compound, symmetry, case, method, remark, result
TmCuGe, P6₃mc, -, SCAN+rVV10, -, electronic DOS in a window of about ±0.2 eV centered on the Fermi energy 1.658 states/eV per atom; spin polarisation near the Fermi level -89.44 %; max. atomic spin moment m_s 1.733 μ_B
MoPt7, P-6m2, -, HSE06, -, softest optical mode frequency at q = 0 (negative if unstable) 18.92 cm⁻¹
Sc3Mn2IrSnGe2, Amm2, "+4.5% uniaxial strain along [010], other dimensions held", PBEsol, -, electronic DOS in a window of about ±0.2 eV centered on the Fermi energy 0.711 states/eV per atom; spin polarisation near the Fermi level -27.05 %; max. atomic spin moment m_s 2.933 μ_B; axial stress under uniaxial loading (tensile positive) 5.811 GPa
SnGeSi₂O₈, Pm, -, LAK, -, theoretical bandgap energy 3.54 eV
V₇Cu, I4/mmm, -, optB88-vdW, -, V/N 13.1 A^3/atom
LaAu, P63/mmc, -, r2SCAN, -, electronic DOS in a window of about ±0.2 eV centered on the Fermi energy 1.036 states/eV per atom; ⟨v_F⟩ 2.599 10⁵ m/s
VGa₂, P6₂22, -, PBEsol, doubtful: the cell is unstable against strain in DFT, elastic constant C11 195.9 GPa; elastic constant C12 78.74 GPa; elastic constant C13 77.55 GPa; elastic constant C33 302.5 GPa; elastic constant C44 -56.69 GPa
Ti₂Ta₂Nb₂C₃, C2/m, "biaxial ε_∥ = +1.5%, (001) plane", rev-vdW-DF2, -, theoretical bandgap energy 0.00 eV
Lu₂Cu₂SrPbTe₆, Amm2, -, HSE06, -, theoretical lowest direct bandgap 1.676 eV
O1-nickel dioxide, P3̄m1, initial structure: P3̄m1, LDA, -, V/N 9.2 A^3/atom
YI₃O₉, P2₁/c, -, PBEsol, -, bulk modulus B 31 GPa
Sr₂ZrPbO₆, C2/m, -, SevenNet-0 (machine-learned potential), -, V/N 14.9 A^3/atom